First-principles data

With transition-state theory on r2SCAN+rVV10, we obtain for the reaction SiH3Cl(g) → SiH3* + Cl* (dissociative adsorption; SiH3 goes to the Ge atom and Cl to the Si atom) at the two atoms of one dimer (bare Si and bare Ge) on 2×1-reconstructed Si(001), otherwise H-terminated (surface supercell of 2.36 nm²) (remark: this method missed its lab check on barriers) a log10(k/s⁻¹) from the adsorbed state at 800 °C of 10.9 and a log10(k/s⁻¹) from the adsorbed state at 1000 °C of 11.1.
Calculations on the reaction O-Hf(NEtMe)3* + MeNH2 → O-Hf(NHMe)(NEtMe)2* + HNEtMe (co-reactant's ligand exchange; following O-H* + Hf(NEtMe)4 → O-Hf(NEtMe)3* + HNEtMe; the grafted Hf is bonded to one O and one OH of the surface) on OH-terminated α-cristobalite SiO2(101), 4.9 single SiOH/nm² (surface supercell of 1.63 nm²) with transition-state theory on r2SCAN+rVV10 (remark: this method missed its lab check on barriers; a barrierless path may exist; a lower path may exist) yield a log10(k/s⁻¹) from the adsorbed state at 100 °C of 0.1, a log10(k/s⁻¹) from the adsorbed state at 200 °C of 2.9, a log10(k/s⁻¹) from the adsorbed state at 300 °C of 4.7 and a log10(k/s⁻¹) from the adsorbed state at 400 °C of 5.9.
With transition-state theory on HSE06-D3(BJ)//r2SCAN+rVV10 with a ωB97M-V cluster correction, we obtain for the reaction SnCl4(g) + H* → SnCl3* + HCl(g) (exchange with a surface group; the two bonds swap partners) at a surface Si atom at a step's edge on hydrogen-covered silicon (001)-2×1 surface containing nonrebonded SB steps (surface supercell of 4.73 nm²) (remark: not checked against measurements) a log10(k/s⁻¹) from the adsorbed state at 800 °C of 4.1 and a log10(k/s⁻¹) from the adsorbed state at 1000 °C of 5.6.